DFT results

- trigonal Sn8Ir4Mo3 (space group P-3m1, No. 164): r²SCAN bandwidth of hyperbolic dispersion 0.00 eV, C*ab 1, lightness in CIE L*a*b* colour space 75, a* value 0.00, b* color value (+ yellow, − blue) -1, minimum ħω_p over polarizations 2.39 eV
- Na7CdPb (space group F222): r²SCAN bandwidth of hyperbolic dispersion 0.00 eV, C*ab 2, lightness in CIE L*a*b* colour space 89, a* value 0.00, b* color value (+ yellow, − blue) 2, minimum ħω_p over polarizations 2.69 eV
- rhombohedral Al5Cu12Ca2 (space group R-3m, No. 166): r²SCAN bandwidth of hyperbolic dispersion 0.00 eV, C*ab 11, lightness in CIE L*a*b* colour space 88, a* value 1, b* color value (+ yellow, − blue) 11, minimum ħω_p over polarizations 4.15 eV
- tetragonal InCdMg2 (space group I4/mmm, No. 139): r²SCAN bandwidth of hyperbolic dispersion 0.00 eV, C*ab 2, lightness in CIE L*a*b* colour space 93, a* value -1, b* color value (+ yellow, − blue) -1, minimum ħω_p over polarizations 8.83 eV
- Mg3Sn (space group P63/mmc): r²SCAN bandwidth of hyperbolic dispersion 0.00 eV, C*ab 2, lightness in CIE L*a*b* colour space 90, a* value 1, b* color value (+ yellow, − blue) -1, minimum ħω_p over polarizations 5.82 eV
- tetragonal Pd2CaGe2 (space group I4/mmm, No. 139): r²SCAN bandwidth of hyperbolic dispersion 0.00 eV, lightness in CIE L*a*b* colour space 78, minimum ħω_p over polarizations 5.29 eV
- ThSbTe (space group P4/nmm): r2SCAN+D4 bandwidth of hyperbolic dispersion 0.82 eV, C*ab 8, lightness in CIE L*a*b* colour space 66, a* value -1, b* color value (+ yellow, − blue) -8, minimum ħω_p over polarizations 1.00 eV
- orthorhombic GaMg2 (space group Pnma, No. 62): r²SCAN bandwidth of hyperbolic dispersion 0.00 eV, C*ab 2, lightness in CIE L*a*b* colour space 90, a* value -1, b* color value (+ yellow, − blue) -2, minimum ħω_p over polarizations 5.39 eV